Calculated properties

o-hafnia [Pca21], Mg_Hf-Sc_Hf associate, charge 0, spin 1/2, about C1 symmetry, nucleus: Sc with 6 O at 2.02 to 2.26 Å, part of the defect, 4.17 Å from the atom with the most spin
functional: HSE06
remark: transition-metal guests' couplings missed their lab check; a lower, rearranged state exists; the electron may be partly the host's own
isotropic ⁴⁵Sc hyperfine coupling constant A_iso: -0.27 MHz
axial anisotropic part b of the scandium-45 hyperfine tensor (A∥ = a + 2b): 0.43 MHz